Simulation summary

crystal & symmetry & functional & CBM effective mass [mₑ] \\
\hline
ZrSnSiGeO8 & Pmmm & DFT (PBEsol) & 0.34 \\
ScAl4InN6 & C2/m & r2SCAN meta-GGA & 0.60 \\